Compound  Symmetry  Case  Functional  Remark  Result
hexagonal BaTcO3  -  -  DFT (r2SCAN)  -  calculated density 6.93 g/cm³; decomposition energy ΔE_d (compound minus competing phases) -73 meV per atom; cohesive energy 5.77 eV per atom
CuAl3PN5  C2221  (130) surface  DFT (r2SCAN)  may be polar  surface formation energy 2.41 J m⁻²
Rb-Pt-In compound Rb2Pt2In  #71  -  r²SCAN+rVV10  -  E_f -0.25 eV per atom
zirconium aluminum tin carbide (Zr6Al6Sn2C9)  #164  -  r²SCAN+rVV10  -  net magnetic moment μ 0.00 μB per atom